According to HSE12, Sc3GeSe2 (Immm) has a density of states within about 0.2 eV of the Fermi energy of 0.236 states/eV per atom.

At the HSE06 hybrid DFT level, Ga2GeS (I-42d) (at 4 GPa) shows a lowest zone-center optical phonon frequency (negative if imaginary) of 73.86 cm^-1.